When the (101) surface of Y4Ag (space group I4/mmm) (3.5 Å film) is calculated with SOGGA, the work function is 2.93 eV.

When Na replacing Rb in Rb<sub>2</sub>CdFCl<sub>3</sub> (space group Immm) (site fraction 1/10) is calculated with DFT-HSE06, the theoretical widest gap near the Fermi level is 4.921 eV and the theoretical gap between filled and empty levels is 4.921 eV.

When Y replacing Ba in rhombohedral barium metatitanate (space group R3m) (site fraction 1/7) is calculated with DFT-r2SCAN, the lattice constant a is 5.621 Å, the lattice constant c is 6.919 Å, the mean distance from the doped site to its 12 nearest neighbours is 2.752 Å and the change in volume per atom is -3.092 %.

When Ge replacing P in In<sub>4</sub>N<sub>2</sub>PAs (space group P3m1) (site fraction 1/4) is calculated with r²SCAN+SOC, the density of states within about 0.4 eV of the Fermi level is 0.138 states/eV per atom.